HSE06 on r2SCAN+rVV10 geometries run on w-Al₀.₆₇Sc₀.₃₃N:Y with Y at 16.7% of cation sites, ε = +1% (biaxial), (0001) film, Al₂₄Sc₁₆Y₈N₄₈ SQS supercell, collective wurtzite-to-wurtzite inversion via the layered-hexagonal geometry finished: calculated bandgap (at the transition state) = 2.04 eV
HSE06 on r2SCAN+rVV10 geometries run on the 180° domain wall on (010) in polar orthorhombic (Pca21) HfO2, with the tetragonal pattern reversed and the polar layers in register, which is locally Pbca, strained across the polar axis by 0% along a and -3% along b (remark: not checked against measurements) finished: calculated bandgap (of a single domain, on the supercell's k-mesh) = 6.07 eV
HSE06 on r2SCAN+rVV10 geometries run on Er-doped polar orthorhombic ZrO₂ (Pca2₁) with Er on 6.25% of cation sites and charge-compensating vacancies on 1.56% of O sites, on a (001) polar-phase template at -2% epitaxial strain, in its own energetically favored orientation, one Zr₃₀Er₂O₆₃ quasirandom configuration (remark: not checked against measurements; 4f levels left out) finished: calculated bandgap (counting any defect levels) = 4.86 eV
HSE06 on r2SCAN+rVV10 geometries run on antipolar orthorhombic (Pbca) Hf0.5Zr0.5O2 with S on 1.56% of the anion sites, 0 GPa, Hf₁₆Zr₁₆O₆₃S quasirandom supercell, single configuration (remark: not checked against measurements) finished: calculated bandgap (counting any defect levels) = 4.62 eV
HSE06 on r2SCAN+rVV10 geometries run on antipolar orthorhombic (Pbca) HfO2 with N on 3.12% of the anion sites and F on 3.12% of the anion sites, stress-free, Hf32O60N2F2 cell (remark: not checked against measurements) finished: calculated bandgap (counting any defect levels) = 5.40 eV
HSE06 on r2SCAN+rVV10 geometries run on α-In₂Se₃-type Ga₂S₂Se monolayer ordered S-Ga-S-Ga-Se upward, polar form: fourfold metal down, structure: reversed, fourfold metal up, lattice of the polar form (remark: not checked against measurements) finished: calculated bandgap = 2.87 eV
DD-PBE0 on r2SCAN+rVV10 geometries run on Na/F co-doped SrZrO₃ perovskite (1 Na replacing Sr and 1 F replacing O per 8 f.u.), min-energy config. found, stress = 0, SG Pm (remark: not checked against measurements) finished: calculated bandgap = 5.84 eV
GGA-PBEsol run on an NbOI2-type monolayer of NbOFCl (F above, Cl below), relaxed from a polar start (remark: not checked against measurements; another form is lower than the polar one) finished: calculated bandgap = 0.41 eV
HSE06 on r2SCAN+rVV10 geometries run on wurtzite Zn₀.₆₇Mg₀.₃₃O:In with 12.5% cation-site substitution and 6.25% of cation sites vacant for charge compensation, zero stress, one Zn₂₃Mg₁₆In₆O₄₈ SQS supercell, coherent switching path through the planar layered-hexagonal structure finished: calculated bandgap (at the transition state) = 2.74 eV
HSE run on m-HfO₂ (space group P21/c) with substitutional Al at 3.12% and Sc at 3.12% of cation sites plus charge-compensating vacancies at 1.56% of O sites, 0 GPa, Hf₃₀AlScO₆₃ quasirandom supercell, single configuration (remark: not checked against measurements) finished: calculated bandgap (counting any defect levels) = 5.47 eV
LDA run on Be-doped polar orthorhombic HfO₂ (Pca2₁) with Be on 3.12% of cation sites and charge-compensating vacancies on 1.56% of O sites, on a (111) polar-phase template at +2% epitaxial strain, in its own energetically favored orientation, one Hf₃₁BeO₆₃ quasirandom configuration (remark: not checked against measurements) finished: calculated bandgap (counting any defect levels) = 3.99 eV
LDA run on Sc-doped polar orthorhombic HfO₂ (Pca2₁) with Sc on 6.25% of cation sites and charge-compensating vacancies on 1.56% of O sites, on a (111) polar-phase template at 0% epitaxial strain, in its own energetically favored orientation, one Hf₃₀Sc₂O₆₃ quasirandom configuration (remark: not checked against measurements) finished: calculated bandgap (counting any defect levels) = 3.47 eV
HSE06 on r2SCAN+rVV10 geometries run on t-Hf₀.₅Zr₀.₅O₂:Tb (P42/nmc) with 18.8% Tb on the cation sublattice and 4.69% charge-compensating V_O on the O sublattice, 0 GPa, Hf₁₃Zr₁₃Tb₆O₆₁ quasirandom supercell, single configuration (remark: not checked against measurements; the tetragonal cell is distorted, and is tetragonal only on average; nearer to cubic than to tetragonal; 4f levels left out) finished: calculated bandgap (counting any defect levels) = 5.56 eV
HSE06 on r2SCAN+rVV10 geometries run on ZrO₂ + 12.5 at.% Pr (cation basis), orthorhombic Pbca, antipolar, with 3.12% of O sites empty to balance the dopant charge, 0 GPa, Zr₂₈Pr₄O₆₂ quasirandom supercell, single configuration (remark: not checked against measurements; 4f levels left out) finished: calculated bandgap (counting any defect levels) = 5.19 eV
r²SCAN run on Sn-doped antipolar orthorhombic Pbca Hf₀.₅Zr₀.₅O₂ with 6.25% of the cation sites occupied by Sn, on a (001) polar-phase template at 0% epitaxial strain, in its own energetically favored orientation, one Hf₁₅Zr₁₅Sn₂O₆₄ quasirandom configuration (remark: not checked against measurements) finished: calculated bandgap (counting any defect levels) = 4.33 eV
HSE06 on r2SCAN+rVV10 geometries run on Ga-doped polar orthorhombic ZrO₂ (Pca2₁) with Ga on 6.25% of cation sites and charge-compensating vacancies on 1.56% of O sites, +1% biaxially strained (001) film, disorder represented by a single Zr₃₀Ga₂O₆₃ SQS, concerted polarization flip via Pbcm as the oxygens pass between cations from one side of their plane to the other finished: calculated bandgap (at the transition state) = 4.82 eV